## RuV$_2$(10$\bar{1}$0) slab (#164), thickness t = 10.9 Å
DFT (PBEsol) results
surface energy: 3.33 J/m2

## PdBaP(100) slab (#109), thickness t = 8.7 Å
TM results
work function: 2.71 eV

## CoFe$_2$Mn (#187)
MEAM (force field) results
elastic constant C44: 42.20 GPa
Poisson's ratio (Hill average): 0.366
longitudinal speed of sound in a polycrystal: 5.559 km/s
transverse speed of sound in a polycrystal: 2.553 km/s
elastic Debye temperature: 376.9 K

## PtSnO$_4$(100) slab (#65), thickness t = 9.8 Å
HSEsol results
remark: doubtful: it includes the strain energy of another functional's geometry
surface energy: 2.05 J/m2

## ScIrCoB2 (I-4m2), neutral Sc vacancy, 25-atom cell, from the pure elements
DFT (r2SCAN) results
defect formation energy: 4.41 eV

## AlMg$_2$Ca$_3$ (#123)
DFT (r2SCAN) results
lattice constant a: 3.905 Å
lattice constant c: 11.49 Å
density: 1.855 g/cm³
mean distance to the nearest neighbour: 3.336 Å
shortest distance between two atoms: 3.267 Å

## PtCa$_2$Ge$_3$ (#191), silicon-on-germanium substitution (Si$_\text{Ge}$), substitution level 1/12
PET-OMat-S (machine-learned potential) results
substitution energy: -0.11 eV

## Ge$_3$Si (#25), indium-on-germanium substitution (In$_\text{Ge}$) (next to 4 Ge), substitution level 1/24
DFT (LDA) results
remark: doubtful: it includes the strain energy of another functional's geometry
substitution energy: 0.61 eV

## Pd$_2$B(001) slab (#58), thickness t = 4.7 Å
DFT (r2SCAN) results
mean distance to the nearest neighbour: 2.050 Å
distance between the film's outermost nuclei: 2.987 Å
shortest distance between two atoms: 2.032 Å

## PtAu2 (P-3m1), (11-20) surface, 5.7 Å film
DFT (r2SCAN) results
surface energy: 1.43 J/m2

## Au$_9$Ti (#12)
DFT (r2SCAN) results
lattice constant a: 9.131 Å
lattice constant b: 4.062 Å
lattice constant c: 9.341 Å

## FeMn$_2$GeN (#140)
BEEF-vdW results
remark: doubtful: a missing or small moment may come from starting with too little spin, or none
density of states within about 0.4 eV of the Fermi level: 1.103 states/eV per atom

## Sn$_3$AlZn$_4$Sr$_2$ (#115)
DFT (r2SCAN) results
volume: 23.2 Å³/atom

## Nb$_2$TiSi$_6$ (#21), aluminum-on-silicon substitution (Al$_\text{Si}$) (next to 4 Nb, 9 Si and 1 Ti), substitution level 1/24
DFT (r2SCAN) results
substitution energy: 0.26 eV

## cuprous oxide (Cu$_2$O) (#63), (100) surface, thickness t = 3.7 Å
DFT (r2SCAN) results
mean distance to the nearest neighbour: 1.805 Å
distance between the film's outermost nuclei: 2.958 Å
shortest distance between two atoms: 1.790 Å

## iron(II) niobate (FeNb$_2$O$_6$) (#12), (001) surface, thickness t = 17.9 Å
DFT (PBEsol) results
surface energy: 0.98 J/m2